DFT results

Crystal  Space group  Case  Method  Result
HgBaGeSe$_{4}$  Ama2  -  r2SCAN  hole eff. mass (directional harmonic avg.) 0.776 m_0
LiAsI4  C2/m  -  PBEsol+D3  hole eff. mass (directional harmonic avg.) 0.853 m_0; Hill shear modulus 13.17 GPa; Hill-averaged Young's modulus 33.05 GPa; Poisson's ratio (Hill) 0.255
YAl2GaN4  I4/mmm  -  r2SCAN  hole eff. mass (directional harmonic avg.) 0.460 m_0
AlGaB$_{2}$N$_{4}$  P3m1  (0001) plane strained biaxially by -0.75%  PBEsol  hole eff. mass (directional harmonic avg.) 1.091 m_0; energy difference ΔE with respect to the unstrained lattice 1.819 meV/atom; average in-plane stress (tensile positive) -4.434 GPa